Crystal  Symmetry  System  Functional  Remark  Result
monoclinic Ga2O3  -  Bi on the Ga site, charge +1, spin 1/2, on the Ga site with 6 O at a mean 2.00 Å, about Cs symmetry, nucleus: Ga with 6 O at 1.93 to 2.09 Å, 5.52 Å from the atom with the most spin, mean of 2 alike  PBEsol on HSE06 geometries  -  ⁶⁹Ga quadrupolar coupling constant CQ 11.4 MHz; local spin population from Voronoi analysis 0.001 electrons
wurtzite GaN  P63mc  Al-B pair (Al_Ga–B_Ga), charge +1, spin 1/2, about Cs symmetry, nucleus: Ga with 4 N at 1.93 to 1.95 Å, 1.94 Å from the atom with the most spin, mean of 2 alike  HSE06 hybrid DFT  -  ⁶⁹Ga quadrupolar coupling constant CQ 13.0 MHz; electric field gradient asymmetry parameter 0.09; local spin population from Voronoi analysis -0.005 electrons; net s-electron spin within the atom's projector augmented-wave sphere -0.006 electrons; site-projected net spin of p character (PAW sphere) -0.011 electrons; integrated d spin density inside the atomic PAW sphere 0.009 electrons
monoclinic ZrO2  P21/c  Ga-Nb pair (Ga_Zr–Nb_Zr), charge +1, spin 1/2, about C1 symmetry, nucleus: Ga with 6 O at 1.91 to 2.15 Å, part of the defect, 2.15 Å from the atom with the most spin  PBEsol on HSE06 geometries  a lower, rearranged state exists  ⁶⁹Ga quadrupolar coupling constant CQ 18.2 MHz; local spin population from Voronoi analysis -0.007 electrons